{"formula": "Ti2Pt2Pd", "sg": "P4/mbm, No. 127", "case": "Ir incorporated on the Pt sublattice, 1-in-12 replacement", "xc": "HSE", "density of states within about 0.4 eV of the Fermi level [states/eV per atom]": 0.344}
{"formula": "La2PtCu3Al4", "sg": "C222, No. 21", "case": "Hg incorporated on the Al sublattice (site 2 of 3), 1-in-12 replacement", "xc": "HSE", "density of states within about 0.4 eV of the Fermi level [states/eV per atom]": 0.519}
{"formula": "Rh2Al5", "sg": "P63/mmc", "xc": "BLYP", "density of states within about 0.4 eV of the Fermi level [states/eV per atom]": 0.177}
{"formula": "ZrNbW4", "sg": "F-43m, No. 216", "case": "Hf incorporated on the Zr sublattice, 1-in-4 replacement", "xc": "GGA-PBEsol", "density of states within about 0.4 eV of the Fermi level [states/eV per atom]": 0.610}
{"formula": "CaNiCN", "sg": "P4/nmm, No. 129", "case": "B incorporated on the N sublattice, 1-in-8 replacement", "xc": "LDA", "density of states within about 0.4 eV of the Fermi level [states/eV per atom]": 0.343}
{"formula": "TiAgZn6", "sg": "P4/mmm, No. 123", "case": "Li incorporated on the Zn sublattice (next to 2 Ag, 2 Ti and 8 Zn), 1-in-24 replacement", "xc": "GGA-PBEsol", "density of states within about 0.4 eV of the Fermi level [states/eV per atom]": 0.366}
{"formula": "Zr3IrRhAuZn3", "sg": "P3, No. 143", "xc": "HSE", "density of states within about 0.4 eV of the Fermi level [states/eV per atom]": 0.494}
{"formula": "In7As5Sb2", "sg": "Immm, No. 71", "case": "neutral In vacancy (site 2 of 4), 28-atom supercell", "xc": "HSE", "density of states within about 0.4 eV of the Fermi level [states/eV per atom]": 0.484}
{"formula": "Ta2Mo2S5Se3", "sg": "P3m1", "case": "Sc substituting for Ta (next to 3 S and 3 Se), 1 in 6", "xc": "MS1", "density of states within about 0.4 eV of the Fermi level [states/eV per atom]": 0.310}
{"formula": "YAuAl", "sg": "Pnma, No. 62", "case": "Pt incorporated on the Au sublattice, 1-in-8 replacement", "xc": "GGA-PBEsol", "density of states within about 0.4 eV of the Fermi level [states/eV per atom]": 0.557}
{"formula": "delta-Al3Ni2", "case": "Si incorporated on the Ni sublattice, 1-in-18 replacement", "xc": "LDA", "density of states within about 0.4 eV of the Fermi level [states/eV per atom]": 0.242}
{"formula": "HfZn3Ga3", "sg": "R-3m, No. 166", "case": "Cd incorporated on the Ga sublattice, 1-in-12 replacement", "xc": "r²SCAN", "density of states within about 0.4 eV of the Fermi level [states/eV per atom]": 0.307}
{"formula": "B2 RuAl", "sg": "Pm-3m", "case": "Gd substituting for Ru, 25% Gd", "xc": "r²SCAN", "density of states within about 0.4 eV of the Fermi level [states/eV per atom]": 0.490, "spin polarisation near the Fermi level [%]": 2.49, "net spin moment of the cell [μB]": 7.517, "largest spin moment on one atom [μB]": 6.905}
{"formula": "Pt2AuCu5", "sg": "I4/mmm", "xc": "HSEsol", "density of states within about 0.4 eV of the Fermi level [states/eV per atom]": 0.240}
{"formula": "Sc3Au2Ga4", "sg": "C2/m, No. 12", "case": "Si incorporated on the Ga sublattice (next to 1 Au and 2 Ga), 1-in-16 replacement", "xc": "r²SCAN", "density of states within about 0.4 eV of the Fermi level [states/eV per atom]": 0.430}
{"formula": "Mg2Sc3Ag", "sg": "P4/mmm, No. 123", "xc": "r²SCAN", "density of states within about 0.4 eV of the Fermi level [states/eV per atom]": 0.928}
{"formula": "Mo5Ge3C", "sg": "P63/mcm, No. 193", "case": "Pb incorporated on the Mo sublattice (8-fold site), 1-in-20 replacement", "xc": "HSE", "density of states within about 0.4 eV of the Fermi level [states/eV per atom]": 0.521}
{"formula": "V3Mo5", "sg": "Im-3m, No. 229", "case": "neutral Mo vacancy (next to 2 Mo and 6 V), 32-atom supercell", "xc": "r²SCAN-L", "density of states within about 0.4 eV of the Fermi level [states/eV per atom]": 0.816}
{"formula": "TaIrSi", "sg": "Pnma", "case": "Ag substituting for Ta, 1 in 8", "xc": "HSE", "density of states within about 0.4 eV of the Fermi level [states/eV per atom]": 0.263}
{"formula": "Hf2Zr3CrN6", "sg": "P-3m1", "xc": "HSE", "density of states within about 0.4 eV of the Fermi level [states/eV per atom]": 0.263, "spin polarisation near the Fermi level [%]": -5.02, "largest spin moment on one atom [μB]": 2.466}
{"formula": "Ba2Au4ZnGa3", "sg": "C222, No. 21", "case": "Al incorporated on the Ga sublattice (4-fold site), 1-in-9 replacement", "xc": "HSE", "density of states within about 0.4 eV of the Fermi level [states/eV per atom]": 0.458}
{"formula": "Ir2Al8Ge", "sg": "C2/m, No. 12", "case": "Sn incorporated on the Al sublattice (15-fold site), dopant: Sn, 4.17%", "xc": "r²SCAN", "density of states within about 0.4 eV of the Fermi level [states/eV per atom]": 0.212}
{"formula": "CaZrCu2", "sg": "P4/mmm", "case": "Sc substituting for Zr, 1 in 8", "xc": "r²SCAN", "density of states within about 0.4 eV of the Fermi level [states/eV per atom]": 0.736}
{"formula": "CoAu2Cu3Sn6", "sg": "P3m1, No. 156", "case": "Zn incorporated on the Cu sublattice (next to 1 Co, 1 Cu and 6 Sn), 1-in-9 replacement", "xc": "r²SCAN", "density of states within about 0.4 eV of the Fermi level [states/eV per atom]": 0.415}